Task: estimate the PET-OMat-S (machine-learned potential) result for NbTaC2 (space group R-3m).
Answer: average volume per atom 11 Å³/atom

Q: What does EAM (force field) give for Ni3PtCo3W (space group P-4m2) (ε_[110] = -1%, uniaxial)?
A: The average volume per atom is 12 Å³/atom.